Q: What does harmonic transition-state theory on RPBE//rev-vdW-DF2 give for the bond scission of adsorbed CH<sub>3</sub>CCHC that gives CH<sub>2</sub>CCHC* and H* on ruthenium (10-15)?
A: The log10 of the forward rate constant in s⁻¹ (200 °C) is 6.4, the log10 of the forward rate constant in s⁻¹ (300 °C) is 7.4, the log10 of the forward rate constant in s⁻¹ (400 °C) is 8.2 and the log10 of the backward rate constant in s⁻¹ (300 °C, per site at unit coverages) is 7.4.

Task: estimate the harmonic transition-state theory on RPBE//rev-vdW-DF2 result for CHCC(a) → CH(a) + C2(a) on the molybdenum (321) surface.
Answer: log10 of the forward rate constant in s⁻¹ (200 °C) 3.4, log10 of the forward rate constant in s⁻¹ (300 °C) 5.0, log10 of the forward rate constant in s⁻¹ (400 °C) 6.2 and log10 of the backward rate constant in s⁻¹ (300 °C, per site at unit coverages) 3.2